Formula, System, Functional, Nuclear quadrupole coupling constant of ¹¹B [MHz], Quadrupole asymmetry parameter, Integrated spin magnetization in the atom's Voronoi volume [electrons], Site-projected net spin of s character (PAW sphere) [electrons], Np↑ − Np↓ in the atom's PAW sphere [electrons]
c-boron nitride, "C replacing N next to S replacing N, charge +1, spin 1/2, about Cs symmetry, nucleus: B with 3 N at 1.54 to 1.55 Å and 1 C at 1.70 Å, 1.7 Å from the atom with the most spin", DFT-HSE06, 1.02, 0.13, 0.124, 0.009, 0.090